formula, symmetry, system, method, remark, ⟨d⟩ from the Ru site to its 4 NNs [Å]
Zr4RuSi4, "C2/m, no. 12", -, r²SCAN, -, 2.388
ScRuC2, "P4/nmm, no. 129", lattice parameters set to ScFeC2 values, GGA-PBEsol, doubtful, 2.082